First-principles data

[ωB97X-D3(BJ)] gas-phase oxidative addition Ru(PhEt) + HCl → RuH(PhEt)Cl, PhEt: ethylbenzene: partial charge on the product's ruthenium atom (Hirshfeld scheme) = 0.32 e
[ωB97X-D3(BJ)] gas-phase CH₄ activation by Ru(CO)₃ through oxidative addition to yield RuH(CH₃)(CO)₃: partial charge on the product's ruthenium atom (Hirshfeld scheme) = 0.28 e